DFT results

Crystal & Symmetry & Case & Method & Remark & Substitution energy [eV] \\
\hline
In6GaPAs6 & Imm2 & Mg substituting for In (site 4 of 6), 1 in 12 & DFT-PBEsol & - & 0.2 \\
CuGaW$_2$O$_8$ & C2/c & substitutional Zn impurity at the Ga site, substituted fraction x = 1/4 & DFT-PBEsol & - & 0.8 \\
In3Ga2AlAs6 & Pmm2 & Ge substituting for Ga, 1 in 4 & DFT (LDA) & doubtful & 1.1 \\
Zr8C5N3 & R-3m & S substituting for C (site 2 of 3), 1 in 10 & SOGGA & doubtful: it includes the strain energy of another functional's geometry & -0.3 \\
ZrPdSi & Pnma & substitutional As impurity at the Si site, substituted fraction x = 1/8 & DFT (r2SCAN) & - & -0.1 \\
Sn$_3$Ge$_8$Si & P3m1 & substitutional Al impurity at the Si site, substituted fraction x = 1/4 & DFT (r2SCAN) & doubtful & -0.3 \\
LiNbO3-type ZnTiO$_3$ & - & substitutional Mn impurity at the Ti site, substituted fraction x = 1/8 & DFT (r2SCAN) & - & 4.2 \\
Sr$_2$RuPt$_3$Ge$_4$ & P$\bar{4}$m2 & substitutional Ni impurity at the Pt site (4-fold site), substituted fraction x = 1/9 & PET-OMat-S (machine-learned potential) & - & 0.9 \\
Ba$_4$BiSe$_2$ & I4$_1$/amd & substitutional Zr impurity at the Ba site, substituted fraction x = 1/16 & PET-OMAD-S (machine-learned potential) & - & 3.1 \\
MnNi6Zn & P4/mmm & Cu substituting for Zn, 1 in 4 & SevenNet-l3i5 (machine-learned potential) & - & 0.7 \\
RbZnP & P$\bar{6}$m2 & substitutional Ge impurity at the P site, substituted fraction x = 1/12 & DFT (r2SCAN) & doubtful & 1.9 \\
V$_2$GaC & P6$_3$/mmc & substitutional Br impurity at the C site, substituted fraction x = 1/8 & hybrid DFT (HSE06) & - & 5.8 \\
Sr4OCl6 & P63mc & K substituting for Sr (10-fold site), 1 in 16 & PET-OMat-S (machine-learned potential) & - & 2.3 \\
Sr3B2O6 & R-3c & Ge substituting for B, 1 in 8 & PET-OMat-S (machine-learned potential) & - & 4.0 \\
TiSi2 & P3212 & Cr substituting for Si, 1 in 18 & DFT (r2SCAN) & - & 2.2 \\
V$_2$Ru$_3$Zn & P4/mmm & substitutional Cu impurity at the Ru site (next to 6 Ru and 8 V), substituted fraction x = 1/12 & PET-OMat-S (machine-learned potential) & - & 0.8 \\
BaZn$_6$Si$_2$ & P4/mmm & substitutional Hg impurity at the Zn site (12-fold site), substituted fraction x = 1/24 & MACE-MPA-0 (machine-learned potential) & doubtful: it relaxed to a cell whose proportions differ from the given one's by over 8% & 0.2 \\
GeBi$_4$STe$_6$ & P$\bar{3}$m1 & substitutional Se impurity at the Te site (site 3 of 3), substituted fraction x = 1/18 & r2SCAN+rVV10 & - & -0.2 \\
Hf$_3$CSb & Cmcm & substitutional O impurity at the C site, substituted fraction x = 1/6 & DFT-PBEsol & - & -2.6 \\
chalcopyrite CuAlS2 & I-42d & V substituting for Cu, 1 in 10 & DFT-PBEsol & - & 1.6 \\
CaHBr2 & P-1 & I substituting for Br (site 2 of 2), 1 in 16 & r2SCAN+SOC & doubtful: it includes the strain energy of another functional's geometry & 0.7 \\
HfZr$_2$MoC$_4$ & R3m & substitutional Ta impurity at the Mo site, substituted fraction x = 1/4 & PET-OMat-S (machine-learned potential) & - & -1.5 \\
Ti$_6$IrPd & Pm$\bar{3}$ & substitutional Co impurity at the Ir site, substituted fraction x = 1/4 & optB88-vdW & doubtful: it includes the strain energy of another functional's geometry & 1.8 \\
CaRh$_2$ & Fd$\bar{3}$m & substitutional Mg impurity at the Ca site, substituted fraction x = 1/8 & DFT (r2SCAN) & doubtful & 0.5 \\